Simulation summary

We ran GGA-PBEsol on BaTiO3 (perovskite, 8 f.u. cell, 6 Ca in place of Ba) (single quasirandom atomic arrangement, relaxed to σ_ij = 0) (remark: not checked against measurements; the perovskite cell's tilts and polarity may come from its cation order) and found that its formation energy relative to 0.25 perovskite BaTiO3 + 0.75 perovskite CaTiO3 is 109.2 meV per formula unit.
We ran r2SCAN with semicore states on an In atom (bonded to 6 O at 2.12 to 2.61 Å) in a-InGaZnO (In:Ga:Zn = 2:2:1) (quenched sample no. 1, free of defects) (remark: such values missed their lab check, which had only other elements; a learned potential made the glass) and found that its quadrupole coupling constant C_Q of ¹¹⁵In is 354 MHz.
We ran r2SCAN+rVV10//rev-vdW-DF2 on the surface reaction Rh(C2H5)F5(ads) + H(ads) → RhF5(ads) + C2H6(ads) on Rh(111) (remark: the same calculation in rev-vdW-DF2 missed its lab check; the energy of spin polarization is rev-vdW-DF2's; only an estimate, as no saddle converged; the slab's lower magnetic state isn't used) and found that its E_a relative to separately adsorbed reactants is 1.48 eV.
We ran GGA-PBEsol on B at the coincidence-site interface formed by Ru(0001) and WC-structure TaN(0001) with Ta termination (1 solute per 1.01 nm², 16:13 surface unit cell match, twist angle 13.9°, TaN strain 2.2% and 2.2%) (remark: the same calculation in r2SCAN missed its lab check; an idealized interface, with no sites tried inside the TaN; the conductor would break within itself first) and found that its Rice-Wang strengthening energy per solute atom (positive = strengthening, negative = embrittling), solute remaining on the TaN surface is 0.68 eV.
When polar orthorhombic (Pca21) ZrO2 with Ga on 6.25% of the cation sites and compensating vacancies on 1.56% of the O sites (no applied stress, one SQS realization with cell contents Zr30Ga2O63) is calculated with r2SCAN+rVV10, the effective CN of Ga is 4.9, the mean interatomic distance from Ga to its bonded neighbors is 1.957 Å, the effective CN of Zr is 6.6, the mean interatomic distance from Zr to its bonded neighbors is 2.139 Å, the effective CN of O is 3.3 and the mean interatomic distance from O to its bonded neighbors is 2.127 Å.
When the etch step (*N)3SiF + HF(g) → (*N)2SiF2 + *NH (HF breaking the Si-N back bond) on amorphous Si3N4 with 4.3 NH2 and 4.3 NH per nm² (at the Si that starts bonded to F at 1.61, N at 1.74, N at 1.74 and N at 1.75 Å, whose 1.75 Å bond breaks, 1.16 nm² cell) is calculated with RPBE//r2SCAN+rVV10 (remark: not checked against measurements; its edge-sharing tetrahedra may be unusually reactive; one patch of a glass that a learned potential made; one site of one small amorphous model; the surface is metastable, as it has a lower form), the ΔE (separated reactants → product) is 0.92 eV.
When gaseous PbH4 (name: lead tetrahydride) is calculated with binary-encounter-Bethe (BEB) theory on Hartree-Fock orbitals with an ωB97M-V threshold (remark: not checked against measurements; too low, as an outer core shell is left out), the total ionisation cross section σ_ion for 100 eV electrons is 5.72 Å², the total ionisation cross section σ_ion for 200 eV electrons is 4.07 Å², the total ionisation cross section σ_ion for 500 eV electrons is 2.19 Å² and the total ionisation cross section σ_ion for 1000 eV electrons is 1.28 Å².
We ran RPBE//rev-vdW-DF2 on the (112) facet of tetragonal WSi2, Si-terminated, with adsorbed CO (supercell area of 1.24 nm²) (remark: not checked against measurements) and found that its mean adsorption energy (per adsorbate, negative for favorable adsorption) at a surface density of 0.8 nm⁻² is -0.40 eV.
When vacancy-mediated migration of ruthenium in hexagonal vanadium nitride (space group No. 187) (substitutional on the V site, paired with a V vacancy, chemical potentials limited by the elemental phases or spontaneous vacancy formation, competing compounds neglected) is calculated with optB86b-vdW on r2SCAN geometries (remark: the same calculation in r2SCAN missed its lab check; diffusion in real samples may be far faster), the activation energy of diffusion with equilibrium vacancies, V-rich is 7.13 eV and the activation energy of diffusion with equilibrium vacancies, N-rich is 4.39 eV.
When the point defect P_O in wurtzite beryllium oxide (-1 charge state, 1 × 10²⁰ defects per cm³, at 300 K within the relaxation time approximation, excluding scattering by free carriers) is calculated with HSE06 (partly with r2SCAN force constants) + T-matrix and Boltzmann transport (remark: the same calculation in r2SCAN missed its lab check on dopants that give free carriers; the defect's scattering is probably a little low; the change in the bonds probably reaches beyond the atoms calculated), the cut-off frequency below which phonon modes account for 50% of the lattice heat conduction is 7.6 THz and the MFP at the 50% point of the phonon thermal conductivity accumulation function is 60 nm.
When the gas-phase ion-pair formation e⁻ + PGMEA → CH3OCH2CH(CH3)OCO⁺ (as loosely held pieces) + CH3⁻ + e⁻ (parent molecule: 1-methoxy-2-propyl acetate) is calculated with ωB97M-V//ωB97X-D3(BJ) (remark: not checked against measurements), the thermochemical threshold at 0 K is 9.84 eV.
We ran rev-vdW-DF2 on the (0 0 1) orthorhombic platinum silicide surface (space group No. 62) (outer planes as cut: Pt/Pt/Si/Si at depths of 0.0/0.7/1.3/2.3 Å, axes: 5.7 × 3.6 × 6.0 Å) (remark: not checked against measurements) and found that its specific surface energy (at mid-range chemical potentials) is 1.95 J/m2, its specific surface energy (Si-poor limit) is 1.75 J/m2 and its specific surface energy (Si-rich limit) is 2.16 J/m2.
When atomic F adsorbed on bare CoSi2(111), ending in a Si-Co-Si trilayer (θ = 0.91 nm⁻²) is calculated with r2SCAN+rVV10, the E_def(surface) is 0.14 eV, the interaction energy of the deformed adsorbate and surface is -5.09 eV, the dispersion component of the adsorption energy from the nonlocal correlation functional is -0.06 eV, the ΔZPE of adsorption is 0.06 eV and the maximum adsorbate vibrational wavenumber (harmonic approximation) is 839 cm⁻¹.
When the breaking of the boron–oxygen bond of BF2–OSi(OH)3, a molecular model of borosilicate glass, by the F⁻ anion in water (3 additional explicit water molecules, 1 M etchant, associative mechanism) is calculated with ωB97M-V/SMD//B3LYP-D4 (remark: this method missed its lab check), the complexation free energy at 25 °C (reactant complex minus separated reactants) is 17.8 kJ mol⁻¹, the free energy of intermediate 1 (adduct) at 25 °C with respect to the separated reactants is -47.0 kJ mol⁻¹, the Gibbs free energy change from the isolated reactants to the second transition state (hydrogen transfer) at 25 °C is 25.0 kJ mol⁻¹, the G(INT2, adduct) − G(separated reactants) at 25 °C is -0.4 kJ mol⁻¹, the Gibbs energy of the third transition state relative to the separated reactants (B-F forms and B-O breaks, 25 °C) is 53.9 kJ/mol and the free energy of the product complex with respect to the isolated reactants at 25 °C is -68.8 kJ mol⁻¹.
When a free-standing (111) slab of polar orthorhombic (Pca21) Hf0.5Zr0.5O2 with 5 cation layers (c-axis polarization, alternating hafnium and zirconium planes, H2O uptake of 1 per 45 Å² per side) is calculated with LDA on r2SCAN+rVV10 geometries (remark: not checked against measurements; sensitive to the arrangement of H), the vacuum level difference between the polar faces (positive minus negative) is -1.61 eV.
When an In atom (neighbours O at 2.14, 2.15, 2.23, 2.27, 2.28 and 2.29 Å; nearest metal In at 3.16 Å; 4.65 Å from the defect) at interstitial H (charge 0; as H on metal; nearest metals In at 2.4 Å, Zn at 2.7 Å, Zn at 2.8 Å, Zn at 3.0 Å and In at 3.1 Å) in a-InGaZnO (In:Ga:Zn = 3:1:2) is calculated with HSE06 on r2SCAN geometries (remark: a learned potential made the glass; the structure isn't a minimum in HSE06; this method's Ga and In couplings were 30 to 70% too small in two measured radicals; the isotropic part lacks core polarization; this form is never the stable one in HSE06), the ¹¹⁵In isotropic hyperfine coupling constant is 14.9 MHz, the ¹¹⁵In A-tensor principal value (smallest by absolute value) is 11.9 MHz, the principal ¹¹⁵In hyperfine coupling constant of intermediate magnitude is 12.0 MHz and the strongest principal hyperfine coupling to the indium-115 nucleus is 20.9 MHz.